| formula | method | remark | energy penalty for substitutional occupancy by H relative to its most stable state there [eV] | ΔE(H_i) relative to the most stable H state there [eV] |
|---|---|---|---|---|
| H diffusion along the Σ7 (321)[-111] symmetric tilt grain boundary in fcc Ir | DFT (PBEsol) | the same calculation in r2SCAN missed its lab check | 1.03 | 0.00 |